r2SCAN meta-GGA gives Gd7Rh3 [P63mc] a states at the Fermi level of 0.78 per eV per atom.

r2SCAN meta-GGA predicts that TiCr3Ge2C2 [P3m1, #156] has a states at the Fermi level of 0.50 per eV per atom.

r2SCAN meta-GGA predicts that La2Cu4Zn5 [Fmmm, #69] has a states at the Fermi level of 0.43 per eV per atom.

r2SCAN meta-GGA gives Ta5Ru [C2/m, #12] a states at the Fermi level of 0.66 per eV per atom.

r2SCAN meta-GGA gives YPd2O4 [I41/a, #88] a states at the Fermi level of 0.34 per eV per atom.

r2SCAN meta-GGA predicts that Y2AuGa3 [P3m1, #156] has a states at the Fermi level of 0.20 per eV per atom.

r2SCAN meta-GGA gives TaCuZn [I4mm, #107] a states at the Fermi level of 0.47 per eV per atom.

r2SCAN meta-GGA predicts that Pd3Se2 [C2/c, #15] has a states at the Fermi level of 0.70 per eV per atom.

r2SCAN meta-GGA predicts that Cr5MnRh6 [Cmmm, #65] has a states at the Fermi level of 0.97 per eV per atom.

r2SCAN meta-GGA predicts that Pd9Ga2Sn [P4/mmm, #123] has a states at the Fermi level of 0.77 per eV per atom.

r2SCAN meta-GGA predicts that Y4FeAu [C2/c, #15] has a states at the Fermi level of 0.74 per eV per atom.

r2SCAN meta-GGA predicts that Zr2Ni14Si3 [R-3m] has a states at the Fermi level of 0.72 per eV per atom.

r2SCAN meta-GGA predicts that Ce3Tl5 [Cmcm, #63] has a states at the Fermi level of 0.70 per eV per atom.

r2SCAN meta-GGA gives ScNi2Si2 [I4/mmm, #139] a states at the Fermi level of 0.68 per eV per atom.

r2SCAN meta-GGA gives MgNiIrAl [F-43m, #216] a states at the Fermi level of 0.37 per eV per atom.

r2SCAN meta-GGA gives HfZrSb [I4/mmm] a states at the Fermi level of 0.57 per eV per atom.

r2SCAN meta-GGA gives Zr4AuZnC2 [P-6m2, #187] a states at the Fermi level of 0.61 per eV per atom.

r2SCAN meta-GGA predicts that Rh7Ir3 [C2/m, #12] has a states at the Fermi level of 1.13 per eV per atom.

r2SCAN meta-GGA predicts that NdNi9In2 [P4/mbm] has a states at the Fermi level of 0.77 per eV per atom.

r²SCAN+rVV10 gives BaInBi3 [Pmn21, #31] a states at the Fermi level of 0.47 per eV per atom.

r2SCAN meta-GGA predicts that Ca3In3Ga8 [Immm, #71] has a states at the Fermi level of 0.30 per eV per atom.

r2SCAN meta-GGA gives Zr4NiGa [I422, #97] a states at the Fermi level of 1.13 per eV per atom.

r2SCAN meta-GGA gives VW2MnB4 [Pmm2] a states at the Fermi level of 0.33 per eV per atom.

r2SCAN meta-GGA gives Fe3PdAs8 [P2/m, #10] a states at the Fermi level of 0.22 per eV per atom.